DFT results

[r²SCAN] AuIrRu2La6 [R3], 197Au nuclear gamma resonance (NGR) spectrum: quadrupole splitting (Au) = -1.31 mm/s, field gradient Vzz (Au) = -12.4 ×10²¹ V/m², field gradient's asymmetry (Au) = 0.00
[r²SCAN] IrAgRbF6 [C2], 193Ir nuclear gamma resonance (NGR) spectrum: quadrupole splitting (Ir) = -6.63 mm/s, field gradient Vzz (Ir) = -43.0 ×10²¹ V/m², field gradient's asymmetry (Ir) = 0.08
[r²SCAN] IrYP [P213], 193Ir nuclear gamma resonance (NGR) spectrum: quadrupole splitting (Ir) = 3.90 mm/s, field gradient Vzz (Ir) = 25.3 ×10²¹ V/m², field gradient's asymmetry (Ir) = 0.00
[r²SCAN] AlAuPt2 [P4/mmm], 197Au nuclear gamma resonance (NGR) spectrum: quadrupole splitting (Au) = -1.61 mm/s, field gradient Vzz (Au) = -15.2 ×10²¹ V/m², field gradient's asymmetry (Au) = 0.00
[r²SCAN] AlZnIr2Y2 [Ibam], 193Ir nuclear gamma resonance (NGR) spectrum: quadrupole splitting (Ir) = -1.56 mm/s, field gradient Vzz (Ir) = -10.0 ×10²¹ V/m², field gradient's asymmetry (Ir) = 0.23
[r²SCAN] CuIrSr3 [Pmmn], 193Ir nuclear gamma resonance (NGR) spectrum: quadrupole splitting (Ir) = 1.61 mm/s, field gradient Vzz (Ir) = 10.2 ×10²¹ V/m², field gradient's asymmetry (Ir) = 0.33
[r²SCAN] IrCu2Zn8 [Immm], 193Ir Mössbauer spectrum: quadrupole splitting (Ir) = -1.20 mm/s, field gradient Vzz (Ir) = -7.63 ×10²¹ V/m², field gradient's asymmetry (Ir) = 0.32
[r²SCAN] Cd3Au2Y3 [P-62m], 197Au nuclear gamma resonance (NGR) spectrum: quadrupole splitting (Au) = 1.70 mm/s, field gradient Vzz (Au) = 16.0 ×10²¹ V/m², field gradient's asymmetry (Au) = 0.00
[r²SCAN] Pt2IrRhLa8 [P2/m], 193Ir nuclear gamma resonance (NGR) spectrum: quadrupole splitting (Ir) = 4.32 mm/s, field gradient Vzz (Ir) = 25.9 ×10²¹ V/m², field gradient's asymmetry (Ir) = 0.71
[r²SCAN] Cu2IrNi6 [C2/m], 193Ir nuclear gamma resonance (NGR) spectrum: quadrupole splitting (Ir) = -0.32 mm/s, field gradient Vzz (Ir) = -2.09 ×10²¹ V/m², field gradient's asymmetry (Ir) = 0.17
[r2SCAN+rVV10] Bi6IrRu [C2/m], 193Ir nuclear gamma resonance (NGR) spectrum: quadrupole splitting (Ir) = 0.39 mm/s, field gradient Vzz (Ir) = 2.56 ×10²¹ V/m², field gradient's asymmetry (Ir) = 0.05
[r²SCAN] Pd6AuIn2 [C2/m], 197Au Mössbauer spectrum: quadrupole splitting (Au) = -0.27 mm/s, field gradient Vzz (Au) = -2.36 ×10²¹ V/m², field gradient's asymmetry (Au) = 0.65
[r²SCAN] La3IrC4 [C2/m], 193Ir Mössbauer spectrum: quadrupole splitting (Ir) = -9.28 mm/s, field gradient Vzz (Ir) = -59.7 ×10²¹ V/m², field gradient's asymmetry (Ir) = 0.22
[r2SCAN+rVV10] IrGaCl6 [C2], 193Ir nuclear gamma resonance (NGR) spectrum: quadrupole splitting (Ir) = 0.14 mm/s, field gradient Vzz (Ir) = 0.85 ×10²¹ V/m², field gradient's asymmetry (Ir) = 0.52
[r²SCAN] AuCoZr [Cmcm], 197Au nuclear gamma resonance (NGR) spectrum: quadrupole splitting (Au) = -2.46 mm/s, field gradient Vzz (Au) = -23.2 ×10²¹ V/m², field gradient's asymmetry (Au) = 0.01
[r²SCAN] AgIrVO6 [P-31c], 193Ir Mössbauer spectrum: quadrupole splitting (Ir) = 1.30 mm/s, field gradient Vzz (Ir) = 8.43 ×10²¹ V/m², field gradient's asymmetry (Ir) = 0.04
[r²SCAN] Au2CuLi [P4/mmm], 197Au nuclear gamma resonance (NGR) spectrum: quadrupole splitting (Au) = -1.49 mm/s, field gradient Vzz (Au) = -14.0 ×10²¹ V/m², field gradient's asymmetry (Au) = 0.16
[r2SCAN+rVV10] Au2KSbS4 [I222], 197Au nuclear gamma resonance (NGR) spectrum: quadrupole splitting (Au) = -5.04 mm/s, field gradient Vzz (Au) = -47.4 ×10²¹ V/m², field gradient's asymmetry (Au) = 0.15
[r²SCAN] Zn4Au2Cu5 [C2/m], 197Au nuclear gamma resonance (NGR) spectrum: quadrupole splitting (Au) = 0.68 mm/s, field gradient Vzz (Au) = 5.74 ×10²¹ V/m², field gradient's asymmetry (Au) = 0.88
[r²SCAN] IrCrF6 [R-3], 193Ir nuclear gamma resonance (NGR) spectrum: quadrupole splitting (Ir) = -0.23 mm/s, field gradient Vzz (Ir) = -1.48 ×10²¹ V/m², field gradient's asymmetry (Ir) = 0.00
[r2SCAN+rVV10] SnAu2BaSe4 [I222], 197Au nuclear gamma resonance (NGR) spectrum: quadrupole splitting (Au) = -4.27 mm/s, field gradient Vzz (Au) = -40.2 ×10²¹ V/m², field gradient's asymmetry (Au) = 0.08
[r2SCAN+rVV10] IrFeSb6 [C2/m], 193Ir nuclear gamma resonance (NGR) spectrum: quadrupole splitting (Ir) = -0.31 mm/s, field gradient Vzz (Ir) = -1.89 ×10²¹ V/m², field gradient's asymmetry (Ir) = 0.58
[r²SCAN] Mg3Au [P63cm], 197Au Mössbauer spectrum: quadrupole splitting (Au) = -0.75 mm/s, field gradient Vzz (Au) = -6.96 ×10²¹ V/m², field gradient's asymmetry (Au) = 0.31
[r²SCAN] Pt4Pd7Ir [P-3m1], 193Ir nuclear gamma resonance (NGR) spectrum: quadrupole splitting (Ir) = 0.85 mm/s, field gradient Vzz (Ir) = 5.50 ×10²¹ V/m², field gradient's asymmetry (Ir) = 0.00